With DFT-PBEsol, we obtain for La₂O₂Te [#139] (under uniaxial strain of +0.75% in the [110] direction) a total energy per atom referenced to zero strain of 0.448 meV atom⁻¹ and a uniaxial normal stress (compression negative) of 0.963 GPa.

Calculations on La₂Br₄ICl [#38] (+1.2% shear deformation between [010] and [100]) with DFT-r2SCAN yield a total energy per atom referenced to zero strain of 0.286 meV atom⁻¹ and a shear stress τ of 0.221 GPa.

Calculations on rhombohedral InSe (-1% (0001) biaxial strain) with BEEF-vdW yield a total energy per atom referenced to zero strain of 1.412 meV atom⁻¹ and a mean in-plane normal stress in the tension-positive convention of -0.683 GPa.

Calculations on KGdTe2 [R-3m] (+0.8% uniaxial strain along [0001]) with PET-OMat-S (machine-learned potential) yield a total energy per atom referenced to zero strain of 0.215 meV atom⁻¹ and a uniaxial normal stress (compression negative) of 0.236 GPa.